* diamond-cubic Ge (Fd-3m), interstitial Ge, at the measured lattice, charge +2: r2SCAN meta-GGA (remark: such values missed their lab check; one k-point can split like atoms by about 0.3 eV) Ge 2p XPS binding energy shift from the pristine host (initial-state approximation, one atom 0.0 Å away from the defect center) 1.19 eV, mean initial-state Ge 2p binding energy shift of 4 atoms at 2.6 Å from the defect centre, relative to the pristine crystal 0.73 eV, mean initial-state Ge 2p binding energy shift of 6 atoms at 2.9 Å from the defect centre, relative to the pristine crystal 0.65 eV, mean initial-state Ge 2p binding energy shift of 5 atoms at 4.7 Å from the defect centre, relative to the pristine crystal 0.38 eV